First-principles data

amorphous SiBCN with 8% H and one added Y atom, +1 charge state, average over supercells by r2SCAN+rVV10 on r2SCAN geometries (remark: not checked against measurements; the glass is a bond-switching model; the guest binds to a flaw of the glass in some cells; may be too low, as a lower state was found; a lower path may be missing) → energy barrier to migrate 10 Å from the most stable site 4.03 eV
extra W atom in ordinary-density amorphous SiO2 built by bond switching, +1 charge state, average over supercells by r2SCAN (remark: not checked against measurements; the glass is a bond-switching model; a lower path may be missing; an electronic state is unsure) → energy barrier to migrate 10 Å from the most stable site 2.30 eV
Ga atom inserted into amorphous Zn2SiO4, +3 charge state, average over supercells by DD-PBE0 on r2SCAN geometries (remark: not checked against measurements; a learned potential made the glass; a lower path may be missing) → energy barrier to migrate 10 Å from the most stable site 2.67 eV
W atom inserted into amorphous Si4O5N2, 0 charge state, average over supercells by HSE06 on r2SCAN geometries (remark: not checked against measurements; a learned potential made the glass; an electronic state is unsure) → energy barrier to migrate 10 Å from the most stable site 4.20 eV
Li atom inserted into amorphous TeO2, +1 charge state, average over supercells by r2SCAN+rVV10 on r2SCAN geometries (remark: not checked against measurements; a learned potential made the glass) → energy barrier to migrate 10 Å from the most stable site 1.01 eV
interstitial Sr in amorphous BN with sp²-hybridized bonding, +2 charge state, average over supercells by HSE06 on r2SCAN geometries (remark: not checked against measurements; the glass is a bond-switching model; the glass settles at the lowest site, which raises the barrier) → energy barrier to migrate 10 Å from the most stable site 2.86 eV
Ir atom inserted into amorphous ZrSiO4, +1 charge state, average over supercells by r2SCAN+rVV10 on r2SCAN geometries (remark: not checked against measurements; a learned potential made the glass) → energy barrier to migrate 10 Å from the most stable site 2.45 eV
an extra Ru atom in amorphous As2Se3, charge 0, mean over cells by DD-PBE0 on r2SCAN geometries (remark: not checked against measurements; a learned potential made the glass; the guest binds to a flaw of the glass in some cells; a lower path may be missing) → energy barrier to migrate 10 Å from the most stable site 2.59 eV
an extra Rh atom in organosilicate glass (SiCOH) with CH2 as a quarter of its bridges, charge 0, mean over cells by DD-PBE0 on r2SCAN geometries (remark: not checked against measurements; the glass is a bond-switching model) → energy barrier to migrate 10 Å from the most stable site 1.05 eV
Rh atom inserted into amorphous Ta3N5, +1 charge state, average over supercells by DD-PBE0 on r2SCAN geometries (remark: not checked against measurements; a learned potential made the glass) → energy barrier to migrate 10 Å from the most stable site 2.79 eV
an extra Ir atom in amorphous Zr2Al2O7, charge 0, mean over cells by DD-PBE0 on r2SCAN geometries (remark: not checked against measurements; a learned potential made the glass) → energy barrier to migrate 10 Å from the most stable site 2.32 eV
Rh atom inserted into amorphous LaAlO3, +1 charge state, average over supercells by r2SCAN (remark: not checked against measurements; a learned potential made the glass) → energy barrier to migrate 10 Å from the most stable site 2.82 eV